Formula  Symmetry  Functional  Remark  Formation energy [eV/atom]
MgSnSeTe  P63mc  DFT-HSE06  doubtful: it includes the strain energy of another functional's geometry  -0.7
TaGe  F-43m  DFT-r2SCAN  -  1.0